{"formula": "Bi", "sg": "Pmma", "case": "starting from the Pmma phase", "xc": "RPBE", "mean Fermi speed [10⁵ m/s]": 15.16}
{"formula": "Ag3Sb", "sg": "P-6m2", "xc": "PBEsol", "remark": "doubtful", "mean Fermi speed [10⁵ m/s]": 9.806}